Calculated properties

Within rev-vdW-DF2//r²SCAN+rVV10, the reaction Ga(hfac)2* + F* → Ga vacancy + GaF(hfac)2(g) at a top Ga atom (originally bonded to 5 F) on amorphous GaF3 (1.39 nm² cell) (remark: not checked against measurements; crowded by its periodic images; one site of one small amorphous model) is found to have an energy to desorb the etch product of 1.95 eV.

The reaction Hf(py)2* + 4 F* → Hf vacancy + HfF4(py)2(g) (py = pyridine) at a top Hf atom (originally bonded to already come out onto the surface, 6.3 Å from its site, and has 6 F) on surface-fluorinated monoclinic HfO2(-111) (F coverage: 18.3 atoms/nm²) (rebuilt surface structure, A_cell = 1.31 nm²) was studied in HSE06-D3(BJ)//r²SCAN+rVV10 (remark: not checked against measurements; crowded by its periodic images; the surface has many rebuilt forms, and lower ones may exist; the surface is metastable, as it has a lower form), where its energy to desorb the etch product equals 4.12 eV.

Within ωB97M-V//r²SCAN+rVV10, the reaction Hf(C2H5)* + 3 Cl* → Hf vacancy + HfCl3(C2H5)(g) at a top Hf atom (originally bonded to 4 O and 3 Cl) on chlorine-terminated m-HfO2(-111) with a Cl surface density of 9.2 nm⁻² (lateral cell area of 1.31 nm²) (remark: not checked against measurements; includes the strain of a crowded layer; may include a rearrangement of the surface) is found to have an energy to desorb the etch product of 1.89 eV.

Within rev-vdW-DF2//r²SCAN+rVV10, the reaction Zr(TMEDA)* + 4 F* → Zr vacancy + ZrF4(TMEDA)(g) (TMEDA = tetramethylethylenediamine) at a top Zr atom (originally bonded to 6 F) on β-ZrF4(100) (1.54 nm² cell) (remark: not checked against measurements) is found to have an energy to desorb the etch product of 2.47 eV.

The reaction Sc(HCOO)3* → Sc vacancy + Sc(HCOO)3(g) at a top Sc atom (originally bonded to 5 F) on ScF3(100) slab at its fivefold-coordinated site (lateral cell area of 1.62 nm²) was studied in HSE06-D3(BJ)//r²SCAN+rVV10 (remark: not checked against measurements; a state may be metastable; the vacancy's form may be peculiar to r2SCAN+rVV10), where its energy to desorb the etch product equals 5.97 eV.

The reaction Co(CH3COO)2* → Co(CH3COO)2(g) at the added Co atom (originally bonded to 3 Co) on Co(0001) carrying one adatom (lateral cell area of 1.31 nm²) was studied in rev-vdW-DF2//r²SCAN+rVV10 (remark: not checked against measurements; another spin state is close in energy), where its energy to desorb the etch product equals 3.29 eV.

Within RPBE//r²SCAN+rVV10, the reaction Ni(NH3)* + 2 Cl* → NiCl2(NH3)(g) at the added Ni atom (originally bonded to 4 Cl) on NiCl2(10-14) with one added NiCl2 unit (lateral cell area of 1.44 nm²) (remark: not checked against measurements) is found to have an energy to desorb the etch product of 0.35 eV.

Within ωB97M-V//r²SCAN+rVV10, the reaction SnCl4* → Sn vacancy + SnCl4(g) at a top Sn atom (originally bonded to 5 O and 1 F) on fluorinated (110) surface of rutile SnO2 bearing 9.3 F atoms per nm² (lateral cell area of 1.29 nm²) (remark: not checked against measurements; a state may be metastable; sensitive to the slab's thickness; the last uptake includes an O atom's return to its site) is found to have an energy to desorb the etch product of 1.56 eV.

Within HSE06-D3(BJ)//r²SCAN+rVV10, the reaction Ag* + Cl* → Ag vacancy + AgCl(g) at a top Ag atom (originally bonded to 4 Cl) on AgCl(100) (1.81 nm² cell) (remark: not checked against measurements; the whole slab distorted, so it may not be the real surface) is found to have an energy to desorb the etch product of 2.92 eV.

The reaction Mg(hfac)2* + 2 H* (on O) → Mg vacancy holding 2 H + Mg(hfac)2(g) at a top Mg atom (originally bonded to 5 O) on clean MgO(100) surface (lateral cell area of 1.41 nm²) was studied in RPBE//r²SCAN+rVV10 (remark: not checked against measurements; a state may be metastable; crowded by its periodic images), where its energy to desorb the etch product equals 0.34 eV.

Within RPBE//r²SCAN+rVV10, the reaction Mn(hfac)* + Cl* → Mn vacancy + MnCl(hfac)(g) at a top Mn atom (originally bonded to 5 Cl) on MnCl2(10-14) (1.58 nm² cell) (remark: not checked against measurements) is found to have an energy to desorb the etch product of 0.18 eV.

The reaction ZnCl2* → Zn vacancy + ZnCl2(g) at a top Zn atom (originally bonded to 4 F and 1 O) on surface-fluorinated wurtzite ZnO(10-10), θ(F) = 11.9 nm⁻² (lateral cell area of 1.34 nm²) was studied in rev-vdW-DF2//r²SCAN+rVV10 (remark: not checked against measurements; a state may be metastable; the surface is metastable, as it has a lower form), where its energy to desorb the etch product equals 1.98 eV.

The reaction Al(PMe3)2* + 3 F* → Al vacancy + AlF3(PMe3)2(g) at a top Al atom (originally bonded to 2 O and 2 F) on F-covered amorphous Al2O3 (7.2 F atoms/nm²) (lateral cell area of 1.11 nm²) was studied in HSE06-D3(BJ)//r²SCAN+rVV10 (remark: not checked against measurements; a state may be metastable; crowded by its periodic images; one patch of a glass that a learned potential made; the surface is metastable, as it has a lower form), where its energy to desorb the etch product equals 2.95 eV.

The reaction Ga(NMe2)3* → Ga vacancy + Ga(NMe2)3(g) at a top Ga atom (originally bonded to 3 F and 2 O) on fluorinated beta-Ga2O3(010), 11.6 F/nm² (lateral cell area of 1.37 nm²) was studied in HSE06-D3(BJ)//r²SCAN+rVV10 (remark: not checked against measurements; a state may be metastable; the surface is metastable, as it has a lower form), where its energy to desorb the etch product equals 5.31 eV.

The reaction Al(py)* + 3 F* → Al vacancy + AlF3(py)(g) (py = pyridine) at a top Al atom (originally bonded to 4 F and 2 O) on amorphous AlOF (in a rebuilt form of the surface, 1.39 nm² cell) was studied in ωB97M-V//r²SCAN+rVV10 (remark: not checked against measurements; a state may be metastable; one site of one small amorphous model), where its energy to desorb the etch product equals 4.96 eV.

The reaction Hf(CH3COO)2* + 2 F* → Hf vacancy + HfF2(CH3COO)2(g) at a top Hf atom (originally bonded to 6 F) on (100) HfF4 (lateral cell area of 1.52 nm²) was studied in rev-vdW-DF2//r²SCAN+rVV10 (remark: not checked against measurements), where its energy to desorb the etch product equals 3.85 eV.

Within ωB97M-V//r²SCAN+rVV10, the reaction Y(NMe2)2* + F* → Y vacancy + YF(NMe2)2(g) at a top Y atom (originally bonded to 8 F) on (010) YF3 (lateral cell area of 1.66 nm²) (remark: not checked against measurements; a state may be metastable) is found to have an energy to desorb the etch product of 6.63 eV.

Within ωB97M-V//r²SCAN+rVV10, the reaction Mg(hfac)* + F* → Mg vacancy + MgF(hfac)(g) at a top Mg atom (originally bonded to 5 F) on (110) MgF2 (lateral cell area of 1.58 nm²) (remark: not checked against measurements) is found to have an energy to desorb the etch product of 5.74 eV.

The reaction Co(DME)* + 2 Cl* → Co vacancy + CoCl2(DME)(g) (DME = 1,2-dimethoxyethane) at a top Co atom (originally bonded to 5 Cl) on (10-14) CoCl2 (lateral cell area of 1.49 nm²) was studied in r²SCAN+rVV10 (remark: not checked against measurements), where its energy to desorb the etch product equals 2.41 eV.

The reaction Mg(OiPr)* + Cl* → Mg vacancy + MgCl(OiPr)(g) at a top Mg atom (originally bonded to 5 Cl) on (10-14) MgCl2 (lateral cell area of 1.56 nm²) was studied in RPBE//r²SCAN+rVV10 (remark: not checked against measurements), where its energy to desorb the etch product equals 1.88 eV.

The reaction Cu(CNCH3)* + Cl* → Cu vacancy + CuCl(CNCH3)(g) at a top Cu atom (originally bonded to 3 Cl) on (110) CuCl (lateral cell area of 1.60 nm²) was studied in RPBE//r²SCAN+rVV10 (remark: not checked against measurements; the whole slab distorted, so it may not be the real surface), where its energy to desorb the etch product equals 0.24 eV.

The reaction Al(hfac)3* → Al vacancy + Al(hfac)3(g) at a top Al atom (originally bonded to 5 F) on α-AlF3(11-20) slab (lateral cell area of 1.39 nm²) was studied in rev-vdW-DF2//r²SCAN+rVV10 (remark: not checked against measurements; a state may be metastable), where its energy to desorb the etch product equals 2.25 eV.

The reaction ZrI4* → Zr vacancy + ZrI4(g) at a top Zr atom (originally bonded to 6 F) on ZrF4 (β polymorph), (100) surface (lateral cell area of 1.54 nm²) was studied in RPBE//r²SCAN+rVV10 (remark: not checked against measurements), where its energy to desorb the etch product equals -1.12 eV.

Within ωB97M-V//r²SCAN+rVV10, the reaction La(hfac)2* + F* → La vacancy + LaF(hfac)2(g) at a top La atom (originally bonded to 9 F) on (0001) LaF3 (lateral cell area of 1.33 nm²) (remark: not checked against measurements; a state may be metastable) is found to have an energy to desorb the etch product of 6.30 eV.

Within r²SCAN+rVV10, the reaction La(hfac)2* + Cl* → La vacancy + LaCl(hfac)2(g) at a top La atom (originally bonded to 8 Cl) on (10-10) LaCl3 (lateral cell area of 1.96 nm²) (remark: not checked against measurements) is found to have an energy to desorb the etch product of 4.45 eV.

The reaction InCl3(N2H4)* + 3 H* (on O) → In vacancy holding 3 H + InCl3(N2H4)(g) at a top In atom (originally bonded to 5 O) on clean bixbyite In2O3(111) (lateral cell area of 1.78 nm²) was studied in rev-vdW-DF2//r²SCAN+rVV10 (remark: not checked against measurements; a state may be metastable; the last uptake includes an O atom's return to its site), where its energy to desorb the etch product equals 2.56 eV.

The reaction Cd(CH3)* + F* → Cd vacancy + CdF(CH3)(g) at a top Cd atom (originally bonded to 7 F) on (111) CdF2 (lateral cell area of 1.50 nm²) was studied in HSE06-D3(BJ)//r²SCAN+rVV10 (remark: not checked against measurements; a state may be metastable), where its energy to desorb the etch product equals 2.66 eV.

Within HSE06-D3(BJ)//r²SCAN+rVV10, the reaction In(TMEDA)* + 3 F* → In vacancy + InF3(TMEDA)(g) (TMEDA = tetramethylethylenediamine) at a top In atom (originally bonded to 6 F) on InF3(01-12) (1.17 nm² cell) (remark: not checked against measurements) is found to have an energy to desorb the etch product of 4.67 eV.

Within r²SCAN+rVV10, the reaction Li(C2H5)* → Li vacancy + Li(C2H5)(g) at a top Li atom (originally bonded to 5 F) on (100) LiF (lateral cell area of 1.18 nm²) (remark: not checked against measurements) is found to have an energy to desorb the etch product of 3.17 eV.

Within r²SCAN+rVV10, the reaction Cu(HCOO)2* → Cu vacancy + Cu(HCOO)2(g) at a top Cu atom (originally bonded to 4 Cl) on (001) CuCl2 (lateral cell area of 1.67 nm²) (remark: not checked against measurements; a lower magnetic state may exist; a state may be metastable) is found to have an energy to desorb the etch product of 2.63 eV.

Within rev-vdW-DF2//r²SCAN+rVV10, the reaction Cu(hfac)2* → Cu(hfac)2(g) at the added Cu atom (originally bonded to 3 Cu) on Cu(111) carrying one adatom (lateral cell area of 1.37 nm²) (remark: not checked against measurements; a state may be metastable; crowded by its periodic images) is found to have an energy to desorb the etch product of 1.61 eV.

Within HSE06-D3(BJ)//r²SCAN+rVV10, the reaction Ti(OCH3)4* + 4 H* (on O) → Ti vacancy holding 4 H + Ti(OCH3)4(g) at a top Ti atom (originally bonded to 5 O) on anatase TiO2(101) without adsorbates (lateral cell area of 1.55 nm²) (remark: not checked against measurements; a state may be metastable) is found to have an energy to desorb the etch product of 2.77 eV.